Computed values

- (101) face of α-cristobalite (SiO2) bearing 4.9 single silanols (≡Si–OH) per square nanometre, reaction O-H* + BCl3 + pyridine → O-BCl2* + pyridine·HCl (first ligand exchange), 1.63 nm² cell: r2SCAN+rVV10 (remark: the saddle covers only a later part of the step; so low a frequency is only rough) lower bound on the magnitude of the TS imaginary frequency 105 cm-1
- Ge(111) whose top-layer Ge atoms each carry one F, etch step (*Ge)3GeF + H2O(g) + H2O(g) → (*Ge)3Ge(OH) + HF(g) + H2O(g) (H2O replacing F, with a second H2O as the proton's relay), 1.25 nm² cell: r2SCAN+rVV10 minimum possible magnitude of the TS imaginary frequency 117 cm-1